Formula & Symmetry & System & Theory & Result \\
\hline
CoPd₃Ge₂ & P6̄2m, No. 189 & - & r2SCAN meta-GGA & average volume per atom 14.4 A^3/atom \\
ScGe₃As₅ & R3m, No. 160 & - & r2SCAN+rVV10 & total magnetic moment per atom 0.00 μB per atom \\
CaSn(CO3)2 & P21212 & - & r2SCAN meta-GGA & average volume per atom 15.1 A^3/atom \\
Ba₂RuO₆ & Cmcm, No. 63 & - & r2SCAN meta-GGA & total magnetic moment per atom 0.00 μB per atom \\
V₄Fe₃Si & Fmm2, No. 42 & double counting: fixed, bands: pbesol, kelvin: 600 & PBEsol+DMFT at 600 K with a fixed double counting & smaller of the magnetic-ion shares of the valence and conduction band edge states in DMFT, taken as 0 when no gap exists or a wide band sets it 0.00 % \\
Fe₂Ni₂Ir & P2₁/m, No. 11 & - & r2SCAN meta-GGA & average volume per atom 12.2 A^3/atom \\
SrZn₂MoN₄ & P4/nmm, No. 129 & - & r2SCAN meta-GGA & density 5.57 g/cm3; E_compound − E_competing phases 191 meV atom⁻¹; cohesive energy 4.11 eV atom⁻¹; DOS at the Fermi level 0.16 per eV per atom \\
Y₂ThFeC₃ & P4/mmm, No. 123 & - & r2SCAN meta-GGA & bulk modulus 120 GPa \\